Calculated properties

- amorphous In-Ga-Zn oxide (In:Ga:Zn = 3:1:2), O atom (bonded to 3 In and 1 Ga; 2.42 Å from the defect) at interstitial H (charge -1; as H on metal; nearest metals Ga at 1.7 Å, In at 1.9 Å, In at 2.3 Å, Zn at 3.2 Å and Ga at 3.5 Å): HSE06 on r2SCAN geometries (remark: such values missed their lab check; a learned potential made the glass; usually not the lowest form at this charge) quadrupole coupling C_Q of ¹⁷O -1.60 MHz
- amorphous oxide of In and Ga in the atomic ratio 2:1, O atom (bonded to 3 In and 1 Ga; 3.72 Å from the defect) at interstitial H (charge +1; as a hydroxyl; nearest metals In at 2.5 Å, In at 2.5 Å, In at 2.8 Å, In at 3.0 Å and In at 3.1 Å): LAK on r2SCAN geometries (remark: such values missed their lab check; a learned potential made the glass) quadrupole coupling C_Q of ¹⁷O -2.15 MHz